DFT results

Ti2Co4AgIr (P4/mmm); r2SCAN meta-GGA; DOS within ~0.2 eV of E_F: 0.896 states/eV per atom
P (R-3m), [0001] axis strained uniaxially by -1.2%; rVV10; theoretical direct band gap: 2.498 eV [lab value: unstrained P (black phosphorus, Cmce): band gap = 0.3 eV (direct)]
Tl₈Al (I4/mmm); DFT (PBEsol); DOS within ~0.2 eV of E_F: 0.455 states/eV per atom; shear modulus (VRH average): 6.76 GPa; VRH Young's modulus: 19.14 GPa; elastic tensor component C11: 40.84 GPa; elastic tensor component C12: 37.68 GPa; elastic tensor component C13: 34.58 GPa
MgZnSSe (R3m), +2% equibiaxial strain in (10-10); DFT (PBEsol); strain along the (10-10) plane normal: -1.840 %
GdCu₂ (Imma), -1.5% equibiaxial strain in (001); HSEsol; DOS within ~0.2 eV of E_F: 0.516 states/eV per atom; spin polarisation near the Fermi level: -0.87 %; highest spin moment of any atom: 7.189 Bohr magnetons
Au₄AgGa (Cmmm); r2SCAN meta-GGA; formation energy per atom: -0.05 eV/atom
MgSn₃ (Pm-3m); DFT-LDA (remark: without LO-TO splitting); highest-frequency Γ mode without LO–TO splitting: 154 cm⁻¹
Ta₂PdSb₃ (P-4m2), keeping the Hf₂PdSb₃ lattice; r2SCAN meta-GGA; bulk modulus: 94 GPa